Computed values

SrLaTa2O3N3 (Cm) by r2SCAN meta-GGA -> clamped-ion dielectric constant ε_∞ for polaron modeling 7.46, ε_static (polaron model input) 85.8, mean LO-phonon energy E_LO 72 meV